First-principles data

WMo₂S₅Te (Cm, #8)
functional: DFT-LDA
hole mass (harmonic mean over directions): 0.842 m_e

Li2RhO2F (P-3m1)
functional: optB88-vdW
remark: doubtful
hole mass (harmonic mean over directions): 5.518 m_e

Zn₄SSeTe₂ (R3m, #160)
functional: DFT (PBEsol)
hole mass (harmonic mean over directions): 0.200 m_e

Sc2InGaO6 (P-3m1)
functional: WC
hole mass (harmonic mean over directions): 0.672 m_e

YScF6 (Fm-3m)
functional: DFT (PBEsol)
remark: doubtful
hole mass (harmonic mean over directions): 3.920 m_e

BaCaTi₂O₆ (R3, #146)
functional: AM05
hole mass (harmonic mean over directions): 2.230 m_e

K₄IBrCl₂F₄ (Amm2, #38)
functional: LAK
hole mass (harmonic mean over directions): 2.062 m_e

Lu4N2Te2Se (C2/m)
functional: r²SCAN+D3(BJ)
hole mass (harmonic mean over directions): 0.332 m_e

Li4TeSeS4 (C2/m)
functional: r²SCAN+D3(BJ)
hole mass (harmonic mean over directions): 0.944 m_e

Cd₄SSe₂Te (I-42m, #121)
functional: HSE06 hybrid DFT
hole mass (harmonic mean over directions): 0.300 m_e

CsPbBiI₆ (P312, #149)
functional: TASK
remark: doubtful
hole mass (harmonic mean over directions): 7.925 m_e

TlHHfF₆ (P1, #1)
functional: r2SCAN meta-GGA
remark: doubtful
hole mass (harmonic mean over directions): 4.541 m_e